Calculated properties

Sr3Pd2Ge4 (C2/m), (110) surface, 7.8 Å film / r2SCAN meta-GGA / surface energy γ: 0.92 J/m²
HfTiTaPd (P4mm), (110) surface, 6.8 Å film / r²SCAN+SOC (remark: doubtful: it includes the strain energy of another functional's geometry) / surface energy γ: 2.18 J/m²
Ca4Zn3Sn (R-3m), (10-10) surface, 6.0 Å film / r2SCAN meta-GGA / surface energy γ: 0.75 J/m²
CaPd4In2 (P42/mnm), (100) surface, 11.7 Å film / PET-OMAD-S (machine-learned potential) / surface energy γ: 1.05 J/m²
tetragonal Hf5CN4 (I4/mmm), (001) face, d_slab = 11.3 Å / PET-OMAD-S (machine-learned potential) / surface energy γ: 1.44 J/m²
orthorhombic RuCoAl intermetallic (Cmcm), (001) face, d_slab = 8.5 Å / DFT (PBEsol) / surface energy γ: 2.08 J/m²
tetragonal PdAuSn intermetallic (I4mm), (110) face, d_slab = 10.0 Å / HSE12s (remark: doubtful: it includes the strain energy of another functional's geometry) / surface energy γ: 0.50 J/m²
GaSn2Sb (I-42d), (110) surface, 9.0 Å film / DFT (PBEsol) / surface energy γ: 0.61 J/m²
orthorhombic Hf3CSb (Cmcm), (100) face, d_slab = 7.0 Å / r2SCAN meta-GGA / surface energy γ: 2.14 J/m²
post-perovskite MgGeO3 (Cmcm), (110) surface, 8.1 Å film / HSE06 hybrid DFT / surface energy γ: 1.51 J/m²
Hf2IrSi2 (P4/mbm), (100) surface, 9.3 Å film / optPBE-vdW (remark: doubtful: it includes the strain energy of another functional's geometry) / surface energy γ: 2.02 J/m²
tetragonal Ti4NbCN4 (I4/mmm), (110) face, d_slab = 8.5 Å / HISS (remark: doubtful: it includes the strain energy of another functional's geometry) / surface energy γ: 1.49 J/m²
tetragonal Pb4GeTe5 (I4), (100) face, d_slab = 15.0 Å / AM05 (remark: doubtful: it includes the strain energy of another functional's geometry) / surface energy γ: 0.24 J/m²
monoclinic lanthanum copper oxide La2Cu2O5 (C2/m), (100) face, d_slab = 6.1 Å / DFT (PBEsol) / surface energy γ: 0.58 J/m²
tetragonal Y5Cu4Ga intermetallic (P4/mmm), (110) face, d_slab = 4.9 Å / PET-MAD-S 1.6 (machine-learned potential) / surface energy γ: 1.03 J/m²
monoclinic yttrium zirconium oxide Y2Zr2O7 (C2/m), (010) face, d_slab = 4.7 Å / DFT-LDA (remark: doubtful: it includes the strain energy of another functional's geometry) / surface energy γ: 1.45 J/m²